Computed values

## AsSe2 (C2)
r2SCAN+D4 results
area-normalized exfoliation energy: 15.8 meV/Å²
single-layer E_vac − E_VBM (E_vac − E_F for a metal): 5.48 eV
2D magnetization M_2D of a freestanding layer: 0 μB per nm²
computed ΔE (lowest direct gap − fundamental gap, free-standing 1L): 0.15 eV
computed band gap shift of the free-standing single layer relative to the bulk: 0.71 eV

## monoclinic NbTe2 (C2/m)
r2SCAN+rVV10 results
area-normalized exfoliation energy: 28.78 meV/Å²

## Co2VTe2 (Pnma, No. 62)
r2SCAN+rVV10 results
area-normalized exfoliation energy: 24.42 meV/Å²

## ZnMnIn4S8 (Cm, No. 8)
r2SCAN+rVV10 results
area-normalized exfoliation energy: 21.56 meV/Å²